Crystal & Space group & Functional & G [GPa] & Young's modulus [GPa] \\
\hline
CaTeO3 & P21 & r2SCAN+rVV10 & 22 & 55 \\
Hf3B4 & Immm & DFT-r2SCAN & 203 & 468 \\
Li2CdGeTe4 & I-42m & r2SCAN+rVV10 & 12 & 31 \\
B20 RhSi & - & DFT-r2SCAN & 95 & 253 \\